gaseous Si2H4, name: disilene
functional: binary-encounter-Bethe (BEB) theory on Hartree-Fock orbitals with an ωB97M-V threshold
remark: not checked against measurements
electron kinetic energy at the ionisation cross-section peak (E_peak): 53 eV

monoclinic HfO2(010) between TiN(001) electrodes with 3.7 more O per nm², C on O's site (2.2 Å into the monoclinic HfO2(010) from the electrode's outer plane; nearest its centre are C at 0.0 Å, Ti at 1.9 Å and Hf at 2.2 Å) in a stack
functional: PBEsol on r2SCAN geometries
remark: atoms' shifts narrowly missed their lab check; one small model of the interface
defect-induced initial-state ΔE_B(O 1s) for one atom at a distance of 2.8 Å from the defect center: 0.04 eV
defect-induced initial-state ΔE_B(O 1s) for one atom at a distance of 2.9 Å from the defect center: -0.14 eV
initial-state N 1s core-electron binding energy shift (ΔCEBE) induced by the defect on one atom lying 3.0 Å from its centre, the lower in value of 2 classes at that radius: -0.06 eV
change in N 1s binding energy on introducing the defect (initial-state model, single atom, higher in value of 2 kinds of site 3.0 Å from the defect centre): 0.02 eV
defect-induced initial-state ΔE_B(O 1s) for one atom at a distance of 3.0 Å from the defect center: -0.06 eV
mean initial-state N 1s core-level shift (CLS) in binding energy due to the defect for 2 atoms at 3.1 Å from its centre: -0.09 eV